{"formula": "GeBr4", "sg": "I-43m", "xc": "rev-vdW-DF2", "volumetric mass density [g/cc]": 3.26}
{"formula": "CsLiPt", "sg": "P4/nmm", "xc": "r²SCAN", "formation energy [eV per atom]": -0.23}
{"formula": "vacancy-ordered double perovskite Cs2TiBr6", "xc": "GGA-PBE", "volumetric mass density [g/cc]": 3.87, "energy relative to the most stable decomposition products [meV per atom]": -51, "crystal binding energy relative to isolated atoms [eV per atom]": 3.21}
{"formula": "KGeBr3", "sg": "P2_13", "xc": "r²SCAN", "shear modulus [GPa]": 3, "Young modulus [GPa]": 9}
{"formula": "BaFeO3", "sg": "Cmcm", "xc": "r²SCAN+U", "formation energy [eV per atom]": -2.09}
{"formula": "WMoC", "sg": "Pca2_1", "xc": "r²SCAN", "average volume per atom [Å^3/atom]": 12.4}
{"formula": "GdAuSi", "sg": "P6_3/mmc", "xc": "r²SCAN", "max. atomic moment [μ_B]": 7.12, "magnetic polarization J [T]": 1.33, "spin polarization ratio at the Fermi energy (absolute value) [%]": 47, "lowest energy among non-FM spin configurations, referenced to FM [meV per magnetic atom]": 13}
{"formula": "Sr3SeCl4", "sg": "P21/m", "xc": "GGA-PBE", "average volume per atom [Å^3/atom]": 30.6}
{"formula": "Cs4P2O7", "sg": "C2", "xc": "r²SCAN", "volumetric mass density [g/cc]": 4.43, "energy relative to the most stable decomposition products [meV per atom]": 11, "crystal binding energy relative to isolated atoms [eV per atom]": 4.66}
{"formula": "VO(OH)", "sg": "Cmc21", "xc": "GGA-PBE", "volumetric mass density [g/cc]": 3.96, "energy relative to the most stable decomposition products [meV per atom]": 31, "crystal binding energy relative to isolated atoms [eV per atom]": 5.26, "experimental value": "VO(OH) (montroseite, Pnma): density = 4 g/cm³"}
{"formula": "Hf2HgSe", "sg": "P6_3/mmc", "xc": "r²SCAN", "average volume per atom [Å^3/atom]": 20.7}
{"formula": "AgZnBS3", "sg": "C222_1", "xc": "r²SCANh", "calculated lowest direct bandgap [eV]": 3.38, "volumetric mass density [g/cc]": 4.50, "energy relative to the most stable decomposition products [meV per atom]": 42}
{"formula": "ThSn2Se4", "sg": "I-42d", "xc": "r²SCAN+rVV10", "volumetric mass density [g/cc]": 7.14, "energy relative to the most stable decomposition products [meV per atom]": 101, "crystal binding energy relative to isolated atoms [eV per atom]": 4.49}
{"formula": "CsRbMg2Bi2", "sg": "P4mm", "xc": "r²SCAN+rVV10", "shear modulus [GPa]": 11, "Young modulus [GPa]": 28}
{"formula": "K3As7", "sg": "P1", "xc": "DD-RSH-CAM with spin-orbit coupling", "calculated energy by which the lowest direct gap exceeds the band gap with the DD-RSH-CAM functional [eV]": 0.12}
{"formula": "MnNi3Be4", "sg": "P4/mmm", "xc": "r²SCAN+rVV10", "net magnetic moment μ [μB per atom]": 0.00}